Simulation summary

Q: What does ωB97M-V//ωB97X-D3(BJ) give for the gas-phase dissociation CoCp(CO)(OH2)⁻ (in loosely held pieces) → Co(CO)(OH2)⁻ + Cp (remark: not checked against measurements; spin-contaminated; a ground state's spin is unsure)?
A: The dissociation energy at 0 K is 3.81 eV.

Q: What does ωB97M-V//ωB97X-D3(BJ) give for the gas-phase dissociation La(OH)(OEt)2⁺ → La(OEt)2⁺ + OH (remark: not checked against measurements)?
A: The dissociation energy at 0 K is 1.71 eV.

Q: What does ωB97M-V//ωB97X-D3(BJ) give for the gas-phase dissociation Mn(OH)(hfac)⁺ → Mn(hfac) + OH⁺ (hfac: hexafluoroacetylacetonato) (remark: not checked against measurements)?
A: The dissociation energy at 0 K is 8.65 eV.

Q: What does ωB97M-V//ωB97X-D3(BJ) give for the gas-phase dissociation NiMe2(tmeda)⁺ → NiMe(tmeda)⁺ + CH3 (tmeda: tetramethylethylenediamine) (remark: not checked against measurements)?
A: The dissociation energy at 0 K is 1.52 eV.

Task: estimate the ωB97M-V//ωB97X-D3(BJ) result for the gas-phase dissociation P(NH2)(OtBu)2⁻ (in loosely held pieces) → P(OtBu)2 + NH2⁻ (remark: not checked against measurements; the ion is at best metastable).
Answer: dissociation energy at 0 K 2.72 eV

Task: estimate the ωB97M-V//ωB97X-D3(BJ) result for the gas-phase dissociation Fe(CO)4(NMe3)⁻ (in loosely held pieces) → Fe(CO)4⁻ + NMe3 (remark: not checked against measurements; the double hybrid and the other functionals disagree).
Answer: dissociation energy at 0 K 0.17 eV

Task: estimate the ωB97M-V//ωB97X-D3(BJ) result for the breakup of the free negative ion ZrCl<sub>3</sub>(NiPr<sub>2</sub>)⁻ into ZrCl<sub>2</sub>(NiPr<sub>2</sub>)⁻ and Cl fragments (remark: not checked against measurements).
Answer: dissociation energy at 0 K 5.36 eV

Q: What does ωB97M-V//ωB97X-D3(BJ) give for the gas-phase dissociation Y(NH2)(NMe2)2⁺ → Y(NMe2)2 + NH2⁺ (remark: not checked against measurements)?
A: The dissociation energy at 0 K is 8.35 eV.

Task: estimate the ωB97M-V//ωB97X-D3(BJ) result for the gas-phase dissociation GaCp3⁻ → GaCp2 + Cp⁻ (remark: not checked against measurements).
Answer: dissociation energy at 0 K 1.53 eV

Q: What does ωB97M-V//ωB97X-D3(BJ) give for the gas-phase dissociation SbH2(OSiMe3)⁺ (in loosely held pieces) → SbH(OSiMe3)⁺ + H (remark: not checked against measurements)?
A: The dissociation energy at 0 K is 1.93 eV.

Task: estimate the ωB97M-V//ωB97X-D3(BJ) result for the gas-phase dissociation S(NMe2)2⁺ → S(NMe2)⁺ + NMe2 (remark: not checked against measurements).
Answer: dissociation energy at 0 K 2.53 eV

Task: estimate the ωB97M-V//ωB97X-D3(BJ) result for the gas-phase dissociation Pt(CO)2(py)⁺ → Pt(CO)(py) + CO⁺ (py: pyridine) (remark: not checked against measurements).
Answer: dissociation energy at 0 K 7.89 eV

Task: estimate the ωB97M-V//ωB97X-D3(BJ) result for the gas-phase dissociation NbF4(NEtMe)⁺ → NbF4 + NEtMe⁺ (rearranged) (remark: not checked against measurements; the ion is at best metastable).
Answer: dissociation energy at 0 K -0.56 eV

Q: What does ωB97M-V//ωB97X-D3(BJ) give for the gas-phase dissociation ScCp2(SiH3)⁺ (rearranged) → ScCp(SiH3)⁺ + Cp (remark: not checked against measurements)?
A: The dissociation energy at 0 K is 3.43 eV.

Q: What does ωB97M-V//ωB97X-D3(BJ) give for the gas-phase dissociation MgH(NEt2)⁻ → MgH + NEt2⁻ (remark: not checked against measurements; the ion is at best metastable)?
A: The dissociation energy at 0 K is 2.40 eV.

Q: What does ωB97M-V//ωB97X-D3(BJ) give for the gas-phase dissociation NbCl4(OSiMe3)⁺ → NbCl3(OSiMe3)⁺ + Cl (remark: not checked against measurements)?
A: The dissociation energy at 0 K is 0.51 eV.

Task: estimate the ωB97M-V//ωB97X-D3(BJ) result for the gas-phase dissociation BPhCl2⁻ → BCl2⁻ + Ph (remark: not checked against measurements).
Answer: dissociation energy at 0 K 4.46 eV

Task: estimate the ωB97M-V//ωB97X-D3(BJ) result for the gas-phase dissociation SiF(NMe2)3⁺ → SiF(NMe2)2 + NMe2⁺ (rearranged) (remark: not checked against measurements).
Answer: dissociation energy at 0 K 2.57 eV

Task: estimate the ωB97M-V//ωB97X-D3(BJ) result for the gas-phase dissociation As(NH2)(NHtBu)2⁺ → As(NH2)(NHtBu) + NHtBu⁺ (rearranged) (remark: not checked against measurements).
Answer: dissociation energy at 0 K 0.32 eV

Task: estimate the ωB97M-V//ωB97X-D3(BJ) result for the gas-phase dissociation TiCl4(thf)⁺ → TiCl3(thf) + Cl⁺ (thf: tetrahydrofuran) (remark: not checked against measurements).
Answer: dissociation energy at 0 K 6.35 eV

Task: estimate the ωB97M-V//ωB97X-D3(BJ) result for the gas-phase dissociation Co(MeCp)(chd)⁻ → Co(chd)⁻ + MeCp (chd: 1,3-cyclohexadiene) (remark: not checked against measurements; the double hybrid and the other functionals disagree; a ground state's spin is unsure).
Answer: dissociation energy at 0 K 3.76 eV

Q: What does ωB97M-V//ωB97X-D3(BJ) give for the gas-phase dissociation MgH(NEt2)⁻ → Mg(NEt2)⁻ + H (remark: not checked against measurements; the ion is at best metastable)?
A: The dissociation energy at 0 K is 2.00 eV.

Task: estimate the ωB97M-V//ωB97X-D3(BJ) result for the gas-phase dissociation MoCl5(thf)⁺ → MoCl4(thf) + Cl⁺ (thf: tetrahydrofuran) (remark: not checked against measurements; far from the other functionals).
Answer: dissociation energy at 0 K 5.80 eV

Q: What does ωB97M-V//ωB97X-D3(BJ) give for the gas-phase dissociation Mn(OH)(acac)⁻ → Mn(OH)⁻ + acac (acac: acetylacetonato) (remark: not checked against measurements; spin-contaminated)?
A: The dissociation energy at 0 K is 3.78 eV.

Task: estimate the ωB97M-V//ωB97X-D3(BJ) result for the gas-phase dissociation MgCp(SiH3)⁺ → MgCp⁺ + SiH3 (remark: not checked against measurements).
Answer: dissociation energy at 0 K 0.88 eV

Q: What does ωB97M-V//ωB97X-D3(BJ) give for the gas-phase dissociation Mg(NHMe)(NEtMe)⁺ → Mg(NHMe) + NEtMe⁺ (rearranged) (remark: not checked against measurements)?
A: The dissociation energy at 0 K is 1.10 eV.

Q: What does ωB97M-V//ωB97X-D3(BJ) give for the gas-phase dissociation TeMe(OtBu)⁻ → Te(OtBu)⁻ + CH3 (remark: not checked against measurements)?
A: The dissociation energy at 0 K is 0.94 eV.

Task: estimate the ωB97M-V//ωB97X-D3(BJ) result for the gas-phase dissociation LaCl3(PMe3)⁻ → LaCl2(PMe3) + Cl⁻ (remark: not checked against measurements).
Answer: dissociation energy at 0 K 2.78 eV

Task: estimate the ωB97M-V//ωB97X-D3(BJ) result for the gas-phase dissociation Ti(NH2)3(NMe2)⁺ → Ti(NH2)3 + NMe2⁺ (rearranged) (remark: not checked against measurements; unsure, as CCSD(T) disagrees).
Answer: dissociation energy at 0 K 1.64 eV

Task: estimate the ωB97M-V//ωB97X-D3(BJ) result for the gas-phase dissociation Mn(OH)(acac)⁺ → Mn(OH)⁺ + acac (acac: acetylacetonato) (remark: not checked against measurements).
Answer: dissociation energy at 0 K 4.23 eV

Task: estimate the ωB97M-V//ωB97X-D3(BJ) result for the gas-phase dissociation Fe(dmbd)(CO)3⁻ (rearranged) → Fe(dmbd)(CO)2⁻ + CO (dmbd: 2,3-dimethylbutadiene) (remark: not checked against measurements; the double hybrid and the other functionals disagree).
Answer: dissociation energy at 0 K 0.66 eV

Task: estimate the ωB97M-V//ωB97X-D3(BJ) result for the gas-phase dissociation NbF5(SMe2)⁺ (in loosely held pieces) → NbF4(SMe2) + F⁺ (remark: not checked against measurements).
Answer: dissociation energy at 0 K 13.60 eV